* N2Se2Sr5 (No. 12), (110)-oriented surface, 9.2 Å film: r2SCAN surface energy 0.59 J/m²
* Ge3Ti4V (No. 140), (101)-oriented surface, 11.1 Å film: PBEsol surface energy 2.12 J/m²
* Al4NiPtRu2 (No. 99), (110)-oriented surface, 4.3 Å film: r2SCAN surface energy 2.09 J/m²
* Pt2Cu (Cmcm), (001) surface, 9.7 Å film: r2SCAN surface energy 2.09 J/m²
* In2Mg4N (No. 141), (110)-oriented surface, 7.7 Å film: MACE-MPA-0 (machine-learned potential) surface energy 0.83 J/m²
* Mo6V (No. 166), (0001)-oriented surface, 12.6 Å film: HSE06 (remark: doubtful: it includes the strain energy of another functional's geometry) surface energy 3.41 J/m²
* Ge2Ni3Sr (No. 194), (10-10)-oriented surface, 6.9 Å film: SevenNet-0 (machine-learned potential) surface energy 1.29 J/m²
* AlCNNb (No. 156), (11-20)-oriented surface, 6.4 Å film: r2SCAN+SOC (remark: doubtful: it includes the strain energy of another functional's geometry) surface energy 1.60 J/m²
* Ba8Sr6Ir (R-3), (0001) surface, 14.1 Å film: PET-OMAD-S (machine-learned potential) surface energy 0.17 J/m²
* AsCaLaSe (No. 160), (11-20)-oriented surface, 12.8 Å film: HSE06 surface energy 0.98 J/m²
* BaSrPdAl (R3m), (11-20) surface, 6.6 Å film: HSE06 (remark: doubtful: it includes the strain energy of another functional's geometry) surface energy 0.54 J/m²
* SrHgPb (P63mc), (11-20) surface, 7.5 Å film: PET-OMat-S (machine-learned potential) surface energy 0.48 J/m²
* CNNbTi (No. 109), (110)-oriented surface, 7.7 Å film: r2SCAN+SOC (remark: doubtful: it includes the strain energy of another functional's geometry) surface energy 3.15 J/m²
* Ag8Ga (No. 139), (100)-oriented surface, 8.5 Å film: SevenNet-l3i5 (machine-learned potential) surface energy 0.85 J/m²
* MgNi2Si2Y (No. 164), (10-10)-oriented surface, 7.0 Å film: HSE06 (remark: doubtful: it includes the strain energy of another functional's geometry) surface energy 1.99 J/m²
* Al2CNTa4 (No. 164), (11-20)-oriented surface, 6.0 Å film: HSE06 (remark: doubtful: it includes the strain energy of another functional's geometry) surface energy 2.72 J/m²